DFT results

compound	symmetry	theory	remark	result
Hf3NbCN3	No. 25	DFT-PBEsol	-	shear modulus (Hill average) 177.6 GPa; Young's modulus (Hill average) 440.5 GPa; Poisson's ratio (Hill average) 0.241; longitudinal speed of sound in a polycrystal 6.461 km/s; transverse speed of sound in a polycrystal 3.776 km/s; elastic Debye temperature 554.4 K
Cu2ZnSiSe2Te2	Fmm2	PET-OMAD-S (machine-learned potential)	-	shear modulus (Hill average) 25.12 GPa; Young's modulus (Hill average) 66.44 GPa; Poisson's ratio (Hill average) 0.322; longitudinal speed of sound in a polycrystal 4.127 km/s; transverse speed of sound in a polycrystal 2.113 km/s; elastic Debye temperature 246.5 K
TaVAl	No. 74	MACE-MPA-0 (machine-learned potential)	-	shear modulus (Hill average) 80.49 GPa; Young's modulus (Hill average) 206.7 GPa; Poisson's ratio (Hill average) 0.284; longitudinal speed of sound in a polycrystal 5.400 km/s; transverse speed of sound in a polycrystal 2.967 km/s; elastic Debye temperature 393.5 K
BaSrAlTaO6	No. 216	DFT (r2SCAN)	-	shear modulus (Hill average) 114.0 GPa; Young's modulus (Hill average) 283.5 GPa; highest zone-centre vibration of the computed cell 824.6 cm⁻¹; Poisson's ratio (Hill average) 0.243; longitudinal speed of sound in a polycrystal 6.852 km/s; transverse speed of sound in a polycrystal 3.991 km/s
NaLiMgS2	No. 156	DFT-PBEsol	-	shear modulus (Hill average) 21.83 GPa; Young's modulus (Hill average) 55.02 GPa; elastic constant C11 78.69 GPa; elastic constant C12 31.88 GPa; elastic constant C13 20.13 GPa
lithium aluminum disulfide	No. 115	DFT-PBEsol	-	shear modulus (Hill average) 21.26 GPa; Young's modulus (Hill average) 56.06 GPa; elastic constant C11 113.0 GPa; elastic constant C12 15.66 GPa; elastic constant C13 35.65 GPa
Cd3Pt6CoNi2	No. 12	MACE-MPA-0 (machine-learned potential)	-	shear modulus (Hill average) 59.27 GPa; Young's modulus (Hill average) 158.8 GPa; Poisson's ratio (Hill average) 0.340; longitudinal speed of sound in a polycrystal 4.034 km/s; transverse speed of sound in a polycrystal 1.988 km/s; elastic Debye temperature 266.3 K
Mg2AsN3	No. 36	PET-OMAD-S (machine-learned potential)	-	shear modulus (Hill average) 66.65 GPa; Young's modulus (Hill average) 171.4 GPa; highest zone-centre vibration of the computed cell 812.5 cm⁻¹; Poisson's ratio (Hill average) 0.286; longitudinal speed of sound in a polycrystal 7.689 km/s; transverse speed of sound in a polycrystal 4.210 km/s
BaZrP2	R-3m	PET-OMat-S (machine-learned potential)	-	shear modulus (Hill average) 43.65 GPa; Young's modulus (Hill average) 108.9 GPa; elastic constant C11 121.2 GPa; elastic constant C12 36.07 GPa; elastic constant C13 50.18 GPa; elastic constant C33 135.7 GPa
Zr2ZnIn	No. 139	MACE-MPA-0 (machine-learned potential)	-	shear modulus (Hill average) 41.35 GPa; Young's modulus (Hill average) 107.5 GPa; elastic constant C11 119.9 GPa; elastic constant C12 66.16 GPa; elastic constant C13 76.73 GPa; elastic constant C33 133.4 GPa
Mg5Y3	No. 139	PET-OMAD-S (machine-learned potential)	-	shear modulus (Hill average) 19.00 GPa; Young's modulus (Hill average) 49.11 GPa; elastic constant C11 78.53 GPa; elastic constant C12 2.73 GPa; elastic constant C13 36.38 GPa; elastic constant C33 46.42 GPa
Ra2ZnF6	No. 164	PET-MAD-S 1.6 (machine-learned potential)	-	shear modulus (Hill average) 29.09 GPa; Young's modulus (Hill average) 76.69 GPa; elastic constant C11 108.6 GPa; elastic constant C12 48.76 GPa; elastic constant C13 57.88 GPa; elastic constant C33 88.16 GPa
Ni3Ag3Sn2	No. 187	SevenNet-l3i5 (machine-learned potential)	-	shear modulus (Hill average) 27.39 GPa; Young's modulus (Hill average) 75.89 GPa; elastic constant C11 144.7 GPa; elastic constant C12 92.95 GPa; elastic constant C13 90.41 GPa; elastic constant C33 158.1 GPa
HfZrRuZn	No. 139	hybrid DFT (HSE06)	-	shear modulus (Hill average) 81.14 GPa; Young's modulus (Hill average) 206.7 GPa; elastic constant C11 281.9 GPa; elastic constant C12 96.81 GPa; elastic constant C13 105.0 GPa; elastic constant C33 204.3 GPa
TiMnPb	No. 194	MACE-MPA-0 (machine-learned potential)	-	shear modulus (Hill average) 35.49 GPa; Young's modulus (Hill average) 93.61 GPa; elastic constant C11 131.8 GPa; elastic constant C12 84.00 GPa; elastic constant C13 41.84 GPa; elastic constant C33 176.1 GPa
ordered ScAgAl0.75In0.25	No. 44	PET-OMat-S (machine-learned potential)	-	shear modulus (Hill average) 40.54 GPa; Young's modulus (Hill average) 103.7 GPa; highest zone-centre vibration of the computed cell 295.3 cm⁻¹; energy of mixing from ScAgIn and ScAgAl in the P-6m2 structure 4.046 meV/atom; Poisson's ratio (Hill average) 0.279; longitudinal speed of sound in a polycrystal 4.818 km/s
Mg2Ir3Zn3	No. 38	PET-MAD-S 1.6 (machine-learned potential)	-	shear modulus (Hill average) 69.28 GPa; Young's modulus (Hill average) 179.7 GPa; Poisson's ratio (Hill average) 0.297; longitudinal speed of sound in a polycrystal 4.566 km/s; transverse speed of sound in a polycrystal 2.454 km/s; elastic Debye temperature 332.1 K
Hf2SiC	No. 194	MACE-MPA-0 (machine-learned potential)	-	shear modulus (Hill average) 100.6 GPa; Young's modulus (Hill average) 250.8 GPa; elastic constant C11 268.7 GPa; elastic constant C12 101.6 GPa; elastic constant C13 112.4 GPa; elastic constant C33 299.6 GPa
Hg4SSe3	P-4m2	DFT-PBEsol	-	shear modulus (Hill average) 14.43 GPa; Young's modulus (Hill average) 39.73 GPa; elastic constant C11 78.94 GPa; elastic constant C12 33.55 GPa; elastic constant C13 48.36 GPa; elastic constant C33 63.40 GPa
Ge3Sn3S2Se4	No. 164	PET-OMAD-S (machine-learned potential)	-	shear modulus (Hill average) 29.23 GPa; Young's modulus (Hill average) 75.13 GPa; elastic constant C11 90.75 GPa; elastic constant C12 30.30 GPa; elastic constant C13 49.63 GPa; elastic constant C33 86.77 GPa
GaAlB2N4	R3m	PET-OMAD-S (machine-learned potential)	-	shear modulus (Hill average) 137.2 GPa; Young's modulus (Hill average) 347.7 GPa; elastic constant C11 421.8 GPa; elastic constant C12 166.2 GPa; elastic constant C13 107.7 GPa; elastic constant C33 659.7 GPa
Rb2HgSe	Fm-3m	vdW-DF2	-	shear modulus (Hill average) 9.13 GPa; Young's modulus (Hill average) 23.66 GPa; elastic constant C11 29.33 GPa; elastic constant C12 14.36 GPa; elastic constant C44 10.42 GPa
La2Y2Ge2O	I4/mmm	SevenNet-l3i5 (machine-learned potential)	-	shear modulus (Hill average) 27.11 GPa; Young's modulus (Hill average) 73.49 GPa; elastic constant C11 136.2 GPa; elastic constant C12 66.56 GPa; elastic constant C13 59.04 GPa; elastic constant C33 122.4 GPa
NbWV2Si4	No. 25	PET-MAD-S 1.6 (machine-learned potential)	doubtful: it relaxed to a cell whose proportions differ from the given one's by over 8%	shear modulus (Hill average) 49.05 GPa; Young's modulus (Hill average) 134.8 GPa; Poisson's ratio (Hill average) 0.374; longitudinal speed of sound in a polycrystal 5.794 km/s; transverse speed of sound in a polycrystal 2.600 km/s; elastic Debye temperature 361.9 K